Calculated properties

Task: estimate the PBE0-D3(BJ)//ωB97X-D3(BJ) result for the polar dissociation of an isolated B(CF3)Cl2 molecule to B(CF3)Cl⁺ and Cl⁻ by electron impact (remark: not checked against measurements).
Answer: thermochemical threshold energy at 0 K 9.90 eV

Task: estimate the ωB97M-V//ωB97X-D3(BJ) result for the gas-phase dissociative electron attachment e⁻ + Hf(SiMe3)(OMe)3 → Hf(OMe)3⁻ + SiMe3 (remark: not checked against measurements).
Answer: thermochemical threshold energy at 0 K 2.54 eV

Task: estimate the ωB97M-V//ωB97X-D3(BJ) result for the electron-attachment-induced fragmentation of vapor-phase CHClBr into CHCl⁻ and neutral Br (remark: not checked against measurements).
Answer: thermochemical threshold energy at 0 K 1.69 eV

Task: estimate the CCSD(T)//ωB97X-D3(BJ) result for the gas-phase dissociative electron attachment e⁻ + ReO2Me → Re(O)Me + O⁻ (remark: not checked against measurements; some of this molecule's thresholds have a large triples correction).
Answer: thermochemical threshold energy at 0 K 5.50 eV